| Crystal | Space group | Theory | ρ_calc [g/cm³] | E_hull (compound itself excluded from the hull) [meV/atom] | E_coh per atom [eV/atom] | Density of states at the Fermi level [per eV per atom] | measured |
|---|---|---|---|---|---|---|---|
| fluorite-type LaH2 | Fm-3m | r2SCAN | 5.15 | -17 | 3.61 | 0.31 | density 5.14 g/cm³ (fcc) |
| Sn2LiSe3 | C2/c | r²SCAN+rVV10 | 5.61 | 27 | 3.46 | 0.34 | - |